[r²SCAN+U] Cu6MgOF11 [#1]: average atomic basin volume of copper from Bader analysis = 10.1 Å^3, average atomic basin volume of magnesium from Bader analysis = 4.5 Å^3, average atomic basin volume of oxygen from Bader analysis = 11.3 Å^3, average atomic basin volume of fluorine from Bader analysis = 13.6 Å^3
[r²SCAN] Nb3Pt4Ga2 intermetallic [#12]: average atomic basin volume of niobium from Bader analysis = 13.3 Å^3, average atomic basin volume of platinum from Bader analysis = 19.3 Å^3, average atomic basin volume of gallium from Bader analysis = 12.0 Å^3
[r²SCAN+rVV10] Pu3SeI7 [#156]: average atomic basin volume of plutonium from Bader analysis = 22.6 Å^3, average atomic basin volume of selenium from Bader analysis = 40.5 Å^3, average atomic basin volume of iodine from Bader analysis = 50.1 Å^3
[r²SCAN+rVV10] K8As2Te [#71]: average atomic basin volume of potassium from Bader analysis = 24.5 Å^3, average atomic basin volume of arsenic from Bader analysis = 61.0 Å^3, average atomic basin volume of tellurium from Bader analysis = 66.9 Å^3
[r²SCAN+rVV10] barium platinum chloride (BaPtCl4) [#119]: average atomic basin volume of barium from Bader analysis = 25.9 Å^3, average atomic basin volume of platinum from Bader analysis = 26.5 Å^3, average atomic basin volume of chlorine from Bader analysis = 30.8 Å^3
[r²SCAN] thiospinel NiRh2S4: average atomic basin volume of nickel from Bader analysis = 12.9 Å^3, average atomic basin volume of rhodium from Bader analysis = 13.5 Å^3, average atomic basin volume of sulfur from Bader analysis = 18.4 Å^3
[r²SCAN] scandium cobalt gallium carbide (ScCo2GaC) [#63]: average atomic basin volume of scandium from Bader analysis = 10.4 Å^3, average atomic basin volume of cobalt from Bader analysis = 12.8 Å^3, average atomic basin volume of gallium from Bader analysis = 14.3 Å^3, average atomic basin volume of carbon from Bader analysis = 12.7 Å^3
[r²SCAN+rVV10] Ca2SBr2 [#166]: average atomic basin volume of calcium from Bader analysis = 13.4 Å^3, average atomic basin volume of sulfur from Bader analysis = 33.6 Å^3, average atomic basin volume of bromine from Bader analysis = 39.7 Å^3